Task: estimate the DFT (PBEsol) result for Cr1 La2 P4 Ru3 (P-4m2, no. 115).
Answer: formation energy -0.91 eV per atom

Q: What does DFT (r2SCAN) give for Na2 Ni1 O2 (Immm, no. 71) (under biaxial strain of -1.5% in the (100) plane, other dimensions fixed)?
A: The mean distance to the nearest neighbour is 2.034 Å, the shortest distance from Na to its first shell of neighbours is 2.269 Å and the longest distance from Na to its first shell of neighbours is 2.271 Å.

Task: estimate the vdW-DF2 result for Cr1 H6 Li3 (C2/m, no. 12).
Answer: largest spin moment on one atom 2.794 μB

Task: estimate the DFT (r2SCAN) result for Ag2 S3 Si1 (Cc, no. 9).
Answer: formation energy -0.47 eV per atom

Q: What does GW (G₀W₀@r²SCAN) give for F5 Na1 (I4_1/amd, no. 141)?
A: The onset of strong absorption (10 per μm) is 2.228 eV, the reflectance at 589 nm is 40.91 %, the refractive index at 589 nm is 4.548, the extinction coefficient at 589 nm is 0.041, the refractive index at 193 nm is 0.353 and the extinction coefficient at 193 nm is 0.352.

Task: estimate the PET-OMAD-S (machine-learned potential) result for Ga5AlB2N8 (P3m1) (at 3 GPa).
Answer: volume 9.8 Å³ per atom

Task: estimate the DFT (PBEsol) result for ZrNbO4 (R-3m).
Answer: density of states within about 0.2 eV of the Fermi level 0.991 states/eV per atom

Q: What does LAK give for Ba1 O4 Ru1 (I4_1/a, no. 88) (remark: not the ground state)?
A: The magnetic moment is 0.33 μB per atom.

Q: What does SevenNet-0 (machine-learned potential) give for Lu2 O7 Ta1 Y1 (Cmcm, no. 63) ((001) in-plane biaxial strain of +0.75%)?
A: The energy relative to the unstrained cell is 1.279 meV/atom and the mean in-plane stress, positive in tension is 2.080 GPa.

Q: What does hybrid DFT (HSE06) give for Nb2Ti3V4 (P-3m1)?
A: The density of states within about 0.2 eV of the Fermi level is 0.695 states/eV per atom.

Q: What does DFT-LDA give for Mg1 Sr1 (Pm-3m, no. 221) (remark: doubtful)?
A: The Poisson's ratio (Hill average) is 0.246.

Q: What does DFT-LDA give for Cr3 Ga1 Hf1 Se8 (R3m, no. 160) (120° spin structure)?
A: The magnetic moment is 0.00 μB per atom.

Task: estimate the HSE12 result for Mg3 S1 Se2 (P3m1, no. 156).
Answer: calculated smallest direct gap 3.968 eV and hole mass (harmonic mean over directions) 0.754 m_e

Q: What does GLLB-SC give for Be2Br3I (Cm)?
A: The calculated band gap is 8.23 eV.

Q: What does mBEEF give for Fe2Co7Pt3 (Cm) (-3% biaxial strain in the (001) plane)?
A: The density of states within about 0.4 eV of the Fermi level is 0.751 states/eV per atom, the spin polarisation near the Fermi level is -59.82 % and the largest spin moment on one atom is 2.962 μB.

Q: What does hybrid DFT (HSE06) give for Ir1 Ni1 Sn1 Zr1 (R3m, no. 160) (+2.4% [11-20] uniaxial strain, lateral dimensions fixed)?
A: The calculated band gap is 0.00 eV.